DFT results

Crystal & Space group & Case & Functional & Remark & ΔE$_{f}$ [eV] \\
\hline
ordered Hf$_{0.8}$Ti$_{0.2}$S$_{0.4}$Se$_{1.6}$ & P3m1, no. 156 & neutral vacant Se site (site 3 of 8), 45-atom cell, chemical potentials of the pure elements & PET-OMAD-S (machine-learned potential) & doubtful: it includes the strain energy of another functional's geometry & 3.10 \\
HfNCl & R$\bar{3}$m, no. 166 & neutral vacant Hf site, 24-atom cell, chemical potentials of the pure elements & SevenNet-l3i5 (machine-learned potential) & doubtful: it includes the strain energy of another functional's geometry & 10.74 \\
Ta$_{6}$C$_{2}$N & P312, no. 149 & neutral N self-interstitial, 27-atom cell, chemical potentials of the pure elements & LAK & doubtful: it includes the strain energy of another functional's geometry & -0.29 \\
Li$_{2}$NbBiO$_{6}$ & R3, no. 146 & neutral vacant Li site (site 2 of 2), 40-atom cell, chemical potentials of the pure elements & GGA-PBEsol & - & 5.43 \\
LaCuOS & P4/nmm, no. 129 & neutral vacant La site, 32-atom cell, chemical potentials of the pure elements & GGA-PBEsol & - & 9.47 \\
rock-salt LiCl & Fm$\bar{3}$m, no. 225 & neutral Li self-interstitial, 54-site supercell, μ_Li at the Li-rich limit & PET-OMat-S (machine-learned potential) & - & 0.39 \\
InGaAlSb$_{3}$ & Imm2, no. 44 & neutral In antisite on the Ga site, 30-atom cell, chemical potentials of the pure elements & GGA-PBE & doubtful: it includes the strain energy of another functional's geometry & 0.25 \\
MgGeN$_{2}$ & R$\bar{3}$m, no. 166 & neutral vacant N site, 28-atom cell, chemical potentials of the pure elements & PET-MAD-S 1.6 (machine-learned potential) & - & 3.54 \\
TlInTe$_{5}$ & I$\bar{4}$, no. 82 & neutral vacant Te site (4-fold site), 28-atom cell, chemical potentials of the pure elements & GGA-PBEsol & - & 1.60 \\
CaCN$_{2}$ & R$\bar{3}$m, no. 166 & neutral vacant C site, 52-atom cell, chemical potentials of the pure elements & r²SCAN & - & 3.47 \\
SnSi5C6 & R3 & neutral Si vacancy (site 3 of 3), 24-atom cell, from the pure elements & GGA-PBE & - & 7.61 \\
ordered Sn$_{0.3125}$Ge$_{0.6875}$ & Pmm2, no. 25 & neutral vacant Sn site (site 2 of 3), 32-site supercell, μ_Sn at the Sn-rich limit & GGA-PBEsol & - & 2.07 \\
RbAu$_{3}$O$_{2}$ & P$\bar{3}$m1, no. 164 & neutral vacant Au site, 36-atom cell, chemical potentials of the pure elements & GGA-PBE & - & 0.28 \\
ordered Sn$_{1.5}$Ge$_{1.5}$N$_{4}$ & Pm, no. 6 & neutral vacant Ge site (site 2 of 3), 28-atom cell, chemical potentials of the pure elements & PBE+D3 & doubtful: it includes the strain energy of another functional's geometry & 6.79 \\
VNbC$_{2}$ & R$\bar{3}$m, no. 166 & neutral O at an interstitial site, 28-atom cell, chemical potentials of the pure elements & revTPSS & doubtful: it includes the strain energy of another functional's geometry & 2.38 \\
Mg$_{2}$Zn$_{5}$O$_{7}$ & R3m, no. 160 & neutral Li at an interstitial site, 42-atom cell, chemical potentials of the pure elements & r²SCAN & - & -0.15 \\
BaSrNb2O6 & Cmmm & neutral O vacancy (site 2 of 2), 30-atom cell, from the pure elements & GGA-PBEsol & - & 6.49 \\
SnSiS2Se2 & C2 & neutral S vacancy, under +3% of biaxial strain in the (001) plane ({110} on the underlying tetragonal axes), 30-atom cell, from the pure elements & PET-MAD-S 1.6+D3(BJ) (machine-learned potential) & - & 2.08 \\
L12 MnNi$_{3}$ & - & neutral vacant Ni site, 32-site supercell, μ_Mn at the Mn-rich limit & GGA-PBE & - & 1.72 \\
In$_{2}$GaSb$_{3}$ & P3m1, no. 156 & neutral vacant Ga site, 24-atom cell, chemical potentials of the pure elements & GGA-PBE & - & 2.10 \\
AgCuIn$_{2}$S$_{4}$ & I$\bar{4}$, no. 82 & neutral vacant In site (site 1 of 2), 32-atom cell, chemical potentials of the pure elements & GGA-PBE & - & 3.22 \\
Zn2Al5 & C2/m & neutral Al vacancy (next to 10 Al and 2 Zn), 35-atom cell, Zn-rich & GGA-PBEsol & doubtful: it includes the strain energy of another functional's geometry & 0.71 \\
In$_{2}$GeSiO$_{7}$ & Cm, no. 8 & neutral vacant O site (site 4 of 5), 33-atom cell, chemical potentials of the pure elements & GGA-PBEsol & - & 3.60 \\
ordered Sn$_{0.5}$Ge$_{0.5}$Se$_{0.5}$Te$_{0.5}$ & R3m, no. 160 & neutral Ge antisite on the Te site, 28-atom cell, chemical potentials of the pure elements & GGA-PBE & doubtful & 1.62 \\